DFT results

PBE predicts that InN2Sc in P3m1 (at 6 GPa) has an average volume per atom of 14.6 Å^3/atom.
SevenNet-0 (machine-learned potential) gives AlGaInScSe6 in R3 an elastic stiffness c44 of 12.74 GPa.
PBE gives In in I41/amd a DOS within ~0.2 eV of EF of 0.566 states/eV per atom and an average Fermi velocity of 12.47 10⁵ m/s.
rev-vdW-DF2 predicts that SbSc in Fm-3m (on the lattice of ScAs) has a DOS within ~0.2 eV of EF of 0.172 states/eV per atom and an average Fermi velocity of 7.955 10⁵ m/s.
PBEsol predicts that an ultrathin sheet of HfNbSSeTe2 (+1.2% uniaxial strain in its plane, at right angles to a shortest lattice vector) has a lattice parameter a of 7.155 angstrom, a lattice parameter b of 12.62 angstrom, an average nearest-neighbour interatomic distance of 2.627 angstrom, a thickness between the outermost atoms of 3.832 angstrom, a shortest Hf–X distance (X in the first shell) of 2.520 angstrom and a largest Hf–ligand distance in the first coordination shell of 2.842 angstrom.
r²SCAN predicts that MoN2Nb in P-6m2 (+3.38% shear strain between [0001] and [11-20]) has a DOS within ~0.2 eV of EF of 0.452 states/eV per atom and an average Fermi velocity of 3.984 10⁵ m/s.
LAK predicts that W3MoSe4Te4 in Pm (+2.4% shear strain between [001] and [010]) (remark: doubtful: so small a gap may close between the k-points) has a calculated bandgap energy of 0.03 eV.
PBEsol predicts that KTlCl2 in P-3m1 has a mass per unit volume of 4.221 g/cc, an average nearest-neighbour interatomic distance of 3.127 angstrom, a lattice parameter a of 4.322 angstrom, a c lattice constant of 7.644 angstrom and a ⟨d⟩ from the Cl site to its 6 NNs of 3.143 angstrom.
PET-OMat-S (machine-learned potential) predicts that CdMgO3Sn in Pmm2 has an average volume per atom of 18.2 Å^3/atom.
PET-OMat-S (machine-learned potential) predicts that In3GaAsSb3 in Cm (+1.5% uniaxial strain along [100]) has an average volume per atom of 33.3 Å^3/atom.
PBEsol predicts that GeMn3 in Pm-3m has an average volume per atom of 11.6 Å^3/atom.
PBE predicts that O4RuW in Cmmm (+1.2% biaxial strain in the (001) plane) has a DOS within ~0.2 eV of EF of 0.455 states/eV per atom, a strain-induced change in total energy of 3.704 meV per atom and an avg. in-plane stress (+ = tension) of 5.110 GPa.